Simulation summary

SiTi3 (space group #223) was studied in DFT-PBEsol, where its density of states N(E) averaged over approximately EF ± 0.2 eV equals 1.469 states/eV per atom and its elastic stiffness c44 equals 57.21 GPa.
AuBe5-type Ni5U (+3% biaxial strain in the (111) plane) was studied in PET-OMat-S (machine-learned potential) (remark: without LO-TO splitting), where its highest Γ-point phonon frequency equals 377 cm-1.
Within BEEF-vdW, C10H5ClSe3 (space group P-1) (remark: doubtful: it includes the strain energy of another functional's geometry) is found to have a heat of formation of 0.14 eV/atom.
Within optPBE-vdW, BaO6RuTi (space group #149) is found to have a net magnetic moment μ of 0.22 Bohr magnetons per atom.